Calculated properties

Formula, Space group, Case, Method, Remark, Result
SrPbBi4O8, Cm, on the lattice of BaSrBi4O8, DFT-r2SCAN, -, electron effective mass 0.50 m_e
Ta2MoSe4, C2/m, -, DFT-r2SCAN, -, mean distance from the Mo site to its 6 nearest neighbours 2.595 Å
AlCu3Ti, Cmcm, -, MACE-MPA-0 (machine-learned potential), without LO-TO splitting, highest zone-center phonon 295 cm-1
Mn2AlZn, P4/mmm, -, DFT-HSE06, -, computed band gap 0.00 eV
AlBiS, Cmc21, -3% biaxial strain in the (001) plane, SOGGA, -, volume 25.2 Å³/atom
V3Cr3Sb2, R32, at 20 GPa, DFT-r2SCAN, -, change in volume -7.779 %
Sr2OTe, P4/nmm, -, PET-OMAD-S+D3(BJ) (machine-learned potential), -, volume 25.2 Å³/atom
MnHg4Se4Te, I-4, -, PBEsol+DMFT, -, largest lasting moment of a d shell in the paramagnet 4.751 μB; largest instantaneous moment of a d shell 4.778 μB
GaNbTiHf, P4mm, fixed HfTiNbSn cell, DFT-r2SCAN, -, elastic Debye temperature 255.1 K
CoNi2CuSn4, P3m1, -, DFT-HSE06, -, volume 17.2 Å³/atom
Na5RbAs2, P3m1, -, r2SCAN0, -, computed band gap 1.37 eV
Fe2PtAl3, P4/mmm, -2% uniaxial strain along [100], r2SCAN+rVV10, -, density of states within about 0.2 eV of the Fermi level 0.509 states/eV per atom; spin polarisation near the Fermi level -50.86 %; largest spin moment on one atom 0.333 μB
Bi3CoMn, Cmmm, fixed MnRhBi3 cell, DFT-r2SCAN, -, density of states within about 0.2 eV of the Fermi level 0.523 states/eV per atom; spin polarisation near the Fermi level -22.25 %; largest spin moment on one atom 4.126 μB
AgCo2Hf2, P4/mbm, -, DFT-PBEsol, -, density of states within about 0.2 eV of the Fermi level 0.862 states/eV per atom; shear modulus (Hill average) 57.45 GPa; Young's modulus (Hill average) 154.2 GPa; elastic constant C11 225.5 GPa; elastic constant C12 123.9 GPa; elastic constant C13 140.3 GPa
hexagonal Ni3N, -, -, MACE-MPA-0 (machine-learned potential), -, volume 9.6 Å³/atom
MnSr3O, Pm-3m, -, DFT-PBEsol, -, bulk modulus 38 GPa
Cu3FeZr4, P4/mmm, -, DFT-HSE06, -, density of states within about 0.2 eV of the Fermi level 0.506 states/eV per atom; spin polarisation near the Fermi level -23.51 %; largest spin moment on one atom 2.675 μB
B11 AgTi, P4/nmm, -, DFT (LDA), -, computed band gap 0.00 eV
AuAgBa4O6, Cmcm, P = 20 GPa, PET-MAD-S 1.6 (machine-learned potential), -, volume 15.2 Å³/atom
C22H14N2, P21/c, P = 6 GPa, LMBJ, -, computed smallest direct gap 2.111 eV
NbZrP2, P-6m2, P = 5 GPa, DFT-PBEsol, -, computed band gap 0.00 eV
SnBaF6, Fm-3m, "+1.6% biaxial strain in (111), no Poisson relaxation", DFT-r2SCAN, -, electron effective mass 0.75 m_e
C8H8O2Te2, P-1, at 6 GPa, r2SCAN+D3(BJ), -, longest distance from O to its first shell of neighbours 1.257 Å; change in volume -21.11 %
AlGa5As4Sb2, P3m1, ε_biax = +1.2% in the (0001) plane, DFT-r2SCAN, -, lattice constant a 4.157 Å; lattice constant c 20.27 Å; density 5.030 g/cm³; mean distance to the nearest neighbour 2.499 Å; shortest distance from Al to its first shell of neighbours 2.514 Å; longest distance from Al to its first shell of neighbours 2.680 Å